DFT results

Crystal, Space group, Theory, Remark, Formation energy from the elements [eV per atom]
CuCd2GaSe4, Pmn21, DFT-LDA, doubtful: it includes the strain energy of another functional's geometry, -0.43
Mo3WOs2Te8, P1, PET-OMAD-S (machine-learned potential), -, -0.12